amorphous-phase InGaZnO4, In atom (bonded to 5 O; 3.20 Å from the defect) at an O vacancy (charge 0; the missing O was bonded to 2 Ga and 1 Zn; nearest metals In at 2.1 Å, Zn at 2.1 Å, Ga at 2.2 Å, Ga at 2.9 Å and In at 3.2 Å) by DFT (r2SCAN) (remark: such values missed their lab check, which had only other elements; a learned potential made the glass) => ¹¹⁵In quadrupolar coupling constant C_Q 155 MHz, electric field gradient asymmetry parameter 0.68